Simulation summary

A two-dimensional crystal of Re2SSe3 (at the lattice parameters of W2SSe3) was studied in DFT (PBEsol) (remark: doubtful), where its E_vac − EF equals 4.3 eV. A two-dimensional crystal of SbTe2 was studied in DFT (PBEsol), where its E_vac − EF equals 5.0 eV. Within RPBE, a sheet of WPt2S6 is found to have an E_vac − EF of 4.8 eV. Within DFT (PBE), a sheet of Ta2NiSe5 (+1.5% biaxial strain in its plane) is found to have an E_vac − EF of 5.0 eV. A two-dimensional crystal of NbWTe4 was studied in BLYP, where its E_vac − EF equals 4.7 eV. Within DFT (PBE), a two-dimensional crystal of WSeTe (uniaxially strained by +1.5% along a shortest lattice vector) is found to have an E_vac − EF of 4.6 eV. Within DFT-LDA, a two-dimensional crystal of VMoSe4 (remark: doubtful) is found to have an E_vac − EF of 5.7 eV. A two-dimensional crystal of NbSSe (biaxial strain ε∥ = -0.75%) was studied in DFT-LDA (remark: doubtful), where its E_vac − EF equals 5.9 eV. Within DFT (r2SCAN), a two-dimensional crystal of ReMoS4 (at the lattice parameters of MoReSe4) is found to have an E_vac − EF of 4.6 eV. A sheet of Ga2SeTe2 was studied in HSEsol (remark: doubtful: this k-mesh is coarse for a metal), where its E_vac − EF equals 5.2 eV. A two-dimensional crystal of Sn2ZrHfSe8 (biaxial strain ε∥ = -1.5%) was studied in DFT-LDA, where its E_vac − EF equals 5.9 eV. Within DFT (PBE), a two-dimensional crystal of VWS4 is found to have an E_vac − EF of 5.8 eV. Within revPBE, a two-dimensional crystal of TiZrSb2Br2 is found to have an E_vac − EF of 4.6 eV. Within DFT-LDA, a two-dimensional crystal of PtTiSe2Te2 (εxx = +4%, other strain components zero, x ∥ shortest lattice vector) (remark: doubtful) is found to have an E_vac − EF of 4.6 eV. A two-dimensional crystal of niobium(IV) selenide (NbSe2) was studied in DFT (PBEsol), where its E_vac − EF equals 5.6 eV. Within DFT (PBE), a two-dimensional crystal of AlCuPBr (biaxial strain ε∥ = +0.5%) (remark: doubtful) is found to have an E_vac − EF of 4.5 eV. A two-dimensional crystal of NbCrSe4 was studied in HSE03 (remark: doubtful: this k-mesh is coarse for a metal), where its E_vac − EF equals 5.6 eV. Within DFT (PBEsol), a sheet of TiSe2 (-1.2% biaxial strain in its plane) is found to have an E_vac − EF of 5.3 eV. Within RPBE, a sheet of TaWS4 is found to have an E_vac − EF of 5.7 eV. Within DFT-LDA, a sheet of Ta4MoS10 (+0.8% biaxial strain in its plane) is found to have an E_vac − EF of 6.2 eV. A two-dimensional crystal of WNbS4 was studied in DFT (PBE), where its E_vac − EF equals 5.9 eV. A sheet of Ni2SeTe was studied in DFT (r2SCAN) (remark: doubtful), where its E_vac − EF equals 5.2 eV. Within RPBE, a sheet of PbSTe (on the lattice of SnSTe) (remark: doubtful) is found to have an E_vac − EF of 5.4 eV. A two-dimensional crystal of MoReSe3S was studied in PBE+SOC (remark: doubtful), where its E_vac − EF equals 4.4 eV.